DFT results

Q: What does r2SCAN meta-GGA give for Chevrel phase InMo6Se8 (space group R-3)?
A: The bare conduction-electron plasma energy Ep is 1.43 eV, the lowest bare plasma energy over all polarisations is 1.38 eV, the lowest bulk plasmon energy is 21.56 eV, the αs (opaque sample) is 61 %, the luminous transmittance T_lum for a 10 nm thin film is 32 % and the spectral extent of optical hyperbolicity is 0.00 eV.

Task: estimate the r2SCAN meta-GGA result for Tm₅Ru₂ (space group C2/c).
Answer: bare conduction-electron plasma energy Ep 2.00 eV, lowest bare plasma energy over all polarisations 1.67 eV, lowest bulk plasmon energy 12.84 eV, αs (opaque sample) 44 %, luminous transmittance T_lum for a 10 nm thin film 22 % and spectral extent of optical hyperbolicity 0.00 eV

Task: estimate the r2SCAN meta-GGA result for SrIrAl₅ (space group P4/mmm).
Answer: bare conduction-electron plasma energy Ep 4.54 eV, lowest bare plasma energy over all polarisations 3.51 eV, lowest bulk plasmon energy 15.08 eV, localised surface plasmon Q factor (−ε1/ε2) for 633 nm light 0.16, αs (opaque sample) 42 % and luminous transmittance T_lum for a 10 nm thin film 25 %

Task: estimate the r2SCAN meta-GGA result for Ta₃S₄ (space group P6₃/m).
Answer: bare conduction-electron plasma energy Ep 1.94 eV, lowest bare plasma energy over all polarisations 0.81 eV, lowest bulk plasmon energy 22.15 eV, αs (opaque sample) 58 %, luminous transmittance T_lum for a 10 nm thin film 35 % and spectral extent of optical hyperbolicity 0.07 eV

Q: What does r2SCAN meta-GGA give for CaCu₄Ga (space group Cmmm)?
A: The bare conduction-electron plasma energy Ep is 6.97 eV, the lowest bare plasma energy over all polarisations is 5.50 eV, the lowest bulk plasmon energy is 12.48 eV, the localised surface plasmon Q factor (−ε1/ε2) for 633 nm light is 1.7, the αs (opaque sample) is 24 % and the luminous transmittance T_lum for a 10 nm thin film is 45 %.

Task: estimate the r2SCAN meta-GGA result for Y₆NiSe₃S₂ (space group C2/m).
Answer: bare conduction-electron plasma energy Ep 1.73 eV, lowest bare plasma energy over all polarisations 1.60 eV, lowest bulk plasmon energy 16.64 eV, αs (opaque sample) 59 %, luminous transmittance T_lum for a 10 nm thin film 57 % and spectral extent of optical hyperbolicity 0.00 eV

Q: What does r2SCAN meta-GGA give for MoPd₅Pt₂ (space group Pbam)?
A: The bare conduction-electron plasma energy Ep is 3.49 eV, the lowest bare plasma energy over all polarisations is 2.87 eV, the localised surface plasmon Q factor (−ε1/ε2) for 633 nm light is 0.60, the αs (opaque sample) is 26 %, the luminous transmittance T_lum for a 10 nm thin film is 11 % and the spectral extent of optical hyperbolicity is 0.00 eV.

Q: What does r2SCAN meta-GGA give for Y6Zn23 (space group Fm-3m)?
A: The bare conduction-electron plasma energy Ep is 3.34 eV, the lowest bulk plasmon energy is 12.78 eV, the localised surface plasmon Q factor (−ε1/ε2) for 633 nm light is 0.12, the αs (opaque sample) is 38 %, the luminous transmittance T_lum for a 10 nm thin film is 19 % and the average imaginary part of the interband relative permittivity (800–2500 nm) is 44.

Task: estimate the r2SCAN meta-GGA result for Pd₆Ag₅S (space group Immm).
Answer: bare conduction-electron plasma energy Ep 3.28 eV, lowest bare plasma energy over all polarisations 3.01 eV, localised surface plasmon Q factor (−ε1/ε2) for 633 nm light 0.33, αs (opaque sample) 40 %, luminous transmittance T_lum for a 10 nm thin film 28 % and spectral extent of optical hyperbolicity 0.00 eV

Task: estimate the r2SCAN meta-GGA result for Y3RhIr2Zn2In (space group Amm2).
Answer: bare conduction-electron plasma energy Ep 3.47 eV, lowest bare plasma energy over all polarisations 3.17 eV, lowest bulk plasmon energy 13.68 eV, localised surface plasmon Q factor (−ε1/ε2) for 633 nm light 0.17, αs (opaque sample) 39 % and luminous transmittance T_lum for a 10 nm thin film 23 %

Q: What does r2SCAN meta-GGA give for SrYPt₂ (space group Pmn2₁)?
A: The bare conduction-electron plasma energy Ep is 3.24 eV, the lowest bare plasma energy over all polarisations is 3.04 eV, the lowest bulk plasmon energy is 10.52 eV, the αs (opaque sample) is 50 %, the luminous transmittance T_lum for a 10 nm thin film is 31 % and the spectral extent of optical hyperbolicity is 0.00 eV.

Task: estimate the r²SCAN+rVV10 result for Zr₃TaS₈ (space group R3̄m).
Answer: bare conduction-electron plasma energy Ep 2.48 eV, lowest bare plasma energy over all polarisations 1.55 eV, lowest bulk plasmon energy 0.95 eV, above-plasmon transparency window width 0.74 eV, αs (opaque sample) 68 % and luminous transmittance T_lum for a 10 nm thin film 38 %

Q: What does r2SCAN meta-GGA give for BaMgAg₂ (space group R3m)?
A: The bare conduction-electron plasma energy Ep is 4.51 eV, the lowest bare plasma energy over all polarisations is 2.72 eV, the lowest bulk plasmon energy is 7.42 eV, the localised surface plasmon Q factor (−ε1/ε2) for 633 nm light is 1.3, the αs (opaque sample) is 32 % and the luminous transmittance T_lum for a 10 nm thin film is 50 %.

Q: What does r2SCAN meta-GGA give for Ca₂Pt₂Ag (space group Immm)?
A: The bare conduction-electron plasma energy Ep is 4.54 eV, the lowest bare plasma energy over all polarisations is 3.77 eV, the lowest bulk plasmon energy is 7.82 eV, the localised surface plasmon Q factor (−ε1/ε2) for 633 nm light is 0.03, the αs (opaque sample) is 49 % and the luminous transmittance T_lum for a 10 nm thin film is 36 %.

Task: estimate the r2SCAN meta-GGA result for Pd₄AuIn₃ (space group P4/mmm).
Answer: bare conduction-electron plasma energy Ep 6.72 eV, lowest bare plasma energy over all polarisations 6.66 eV, lowest bulk plasmon energy 11.15 eV, localised surface plasmon Q factor (−ε1/ε2) for 633 nm light 1.1, αs (opaque sample) 29 % and luminous transmittance T_lum for a 10 nm thin film 52 %

Q: What does r2SCAN meta-GGA give for Pd₃Cu₂Au₄ (space group C2/m)?
A: The bare conduction-electron plasma energy Ep is 6.00 eV, the lowest bare plasma energy over all polarisations is 5.22 eV, the localised surface plasmon Q factor (−ε1/ε2) for 633 nm light is 0.50, the αs (opaque sample) is 34 %, the luminous transmittance T_lum for a 10 nm thin film is 29 % and the spectral extent of optical hyperbolicity is 0.00 eV.

Task: estimate the r2SCAN meta-GGA result for Nb₄SnGeC₂ (space group P6̄m2).
Answer: bare conduction-electron plasma energy Ep 4.63 eV, lowest bare plasma energy over all polarisations 3.38 eV, lowest bulk plasmon energy 20.57 eV, αs (opaque sample) 42 %, luminous transmittance T_lum for a 10 nm thin film 26 % and spectral extent of optical hyperbolicity 0.00 eV

Q: What does r2SCAN meta-GGA give for Rh₃Ir₇ (space group C2/m)?
A: The bare conduction-electron plasma energy Ep is 8.78 eV, the lowest bare plasma energy over all polarisations is 8.04 eV, the localised surface plasmon Q factor (−ε1/ε2) for 633 nm light is 0.68, the αs (opaque sample) is 19 %, the luminous transmittance T_lum for a 10 nm thin film is 8 % and the spectral extent of optical hyperbolicity is 0.00 eV.

Task: estimate the r2SCAN meta-GGA result for Y₃HfAl₈ (space group R3m).
Answer: bare conduction-electron plasma energy Ep 3.06 eV, lowest bare plasma energy over all polarisations 2.62 eV, lowest bulk plasmon energy 14.97 eV, αs (opaque sample) 41 %, luminous transmittance T_lum for a 10 nm thin film 14 % and spectral extent of optical hyperbolicity 0.00 eV

Q: What does r2SCAN meta-GGA give for Sr₃In₂ (space group C2/c)?
A: The bare conduction-electron plasma energy Ep is 2.25 eV, the lowest bare plasma energy over all polarisations is 2.07 eV, the lowest bulk plasmon energy is 9.99 eV, the localised surface plasmon Q factor (−ε1/ε2) for 633 nm light is 0.50, the αs (opaque sample) is 44 % and the luminous transmittance T_lum for a 10 nm thin film is 42 %.

Task: estimate the r2SCAN meta-GGA result for Ti₂Pd₃Ag (space group P4mm).
Answer: bare conduction-electron plasma energy Ep 3.88 eV, lowest bare plasma energy over all polarisations 2.98 eV, lowest bulk plasmon energy 10.56 eV, αs (opaque sample) 48 %, luminous transmittance T_lum for a 10 nm thin film 21 % and spectral extent of optical hyperbolicity 0.00 eV

Task: estimate the r2SCAN meta-GGA result for La3Pd2Ge7 (space group P2/m).
Answer: bare conduction-electron plasma energy Ep 3.37 eV, lowest bare plasma energy over all polarisations 2.55 eV, lowest bulk plasmon energy 14.14 eV, localised surface plasmon Q factor (−ε1/ε2) for 633 nm light 0.15, αs (opaque sample) 39 % and luminous transmittance T_lum for a 10 nm thin film 21 %

Q: What does r2SCAN meta-GGA give for BaAsTeO₆ (space group P312)?
A: The bare conduction-electron plasma energy Ep is 1.20 eV, the lowest bare plasma energy over all polarisations is 0.41 eV, the lowest bulk plasmon energy is 0.70 eV, the interband absorption edge is 2.55 eV, the above-plasmon transparency window width is 1.86 eV and the αs (opaque sample) is 88 %.

Task: estimate the r2SCAN meta-GGA result for RhAgIn₂ (space group P4/mmm).
Answer: bare conduction-electron plasma energy Ep 5.77 eV, lowest bare plasma energy over all polarisations 5.35 eV, lowest bulk plasmon energy 11.68 eV, localised surface plasmon Q factor (−ε1/ε2) for 633 nm light 0.32, αs (opaque sample) 37 % and luminous transmittance T_lum for a 10 nm thin film 30 %

Task: estimate the r²SCAN+rVV10 result for Bi₃Te₂Se₂ (space group C2/m).
Answer: bare conduction-electron plasma energy Ep 3.94 eV, lowest bare plasma energy over all polarisations 2.36 eV, lowest bulk plasmon energy 6.35 eV, αs (opaque sample) 46 %, luminous transmittance T_lum for a 10 nm thin film 13 % and spectral extent of optical hyperbolicity 0.35 eV

Task: estimate the r2SCAN meta-GGA result for NiRh₄Ga₅ (space group P4/mmm).
Answer: bare conduction-electron plasma energy Ep 4.71 eV, lowest bare plasma energy over all polarisations 3.90 eV, lowest bulk plasmon energy 19.11 eV, αs (opaque sample) 45 %, luminous transmittance T_lum for a 10 nm thin film 30 % and spectral extent of optical hyperbolicity 0.00 eV

Task: estimate the r2SCAN meta-GGA result for LiV4Ru5 (space group P4/mmm).
Answer: bare conduction-electron plasma energy Ep 4.19 eV, lowest bare plasma energy over all polarisations 2.31 eV, lowest bulk plasmon energy 10.79 eV, αs (opaque sample) 36 %, luminous transmittance T_lum for a 10 nm thin film 8 % and spectral extent of optical hyperbolicity 0.00 eV

Task: estimate the r²SCAN+rVV10 result for SrSb₅ (space group C2/m).
Answer: bare conduction-electron plasma energy Ep 5.22 eV, lowest bare plasma energy over all polarisations 3.31 eV, lowest bulk plasmon energy 14.42 eV, localised surface plasmon Q factor (−ε1/ε2) for 633 nm light 0.37, αs (opaque sample) 29 % and luminous transmittance T_lum for a 10 nm thin film 17 %

Q: What does r2SCAN meta-GGA give for Pd₅Zn₂In (space group I4/mmm)?
A: The bare conduction-electron plasma energy Ep is 5.38 eV, the lowest bare plasma energy over all polarisations is 5.19 eV, the localised surface plasmon Q factor (−ε1/ε2) for 633 nm light is 0.46, the αs (opaque sample) is 35 %, the luminous transmittance T_lum for a 10 nm thin film is 26 % and the spectral extent of optical hyperbolicity is 0.00 eV.

Task: estimate the r2SCAN meta-GGA result for Ni₆AgAl (space group P4/mmm).
Answer: bare conduction-electron plasma energy Ep 5.06 eV, lowest bare plasma energy over all polarisations 4.88 eV, localised surface plasmon Q factor (−ε1/ε2) for 633 nm light 0.62, αs (opaque sample) 30 %, luminous transmittance T_lum for a 10 nm thin film 25 % and spectral extent of optical hyperbolicity 0.00 eV

Task: estimate the r2SCAN meta-GGA result for RhIn₃ (space group Pnma).
Answer: bare conduction-electron plasma energy Ep 3.89 eV, lowest bare plasma energy over all polarisations 3.75 eV, lowest bulk plasmon energy 12.40 eV, αs (opaque sample) 42 %, luminous transmittance T_lum for a 10 nm thin film 19 % and spectral extent of optical hyperbolicity 0.00 eV

Task: estimate the r2SCAN meta-GGA result for NiPdGaAl (space group F4̄3m).
Answer: bare conduction-electron plasma energy Ep 7.68 eV, lowest bulk plasmon energy 17.06 eV, localised surface plasmon Q factor (−ε1/ε2) for 633 nm light 0.17, αs (opaque sample) 35 %, luminous transmittance T_lum for a 10 nm thin film 50 % and average imaginary part of the interband relative permittivity (800–2500 nm) 1.7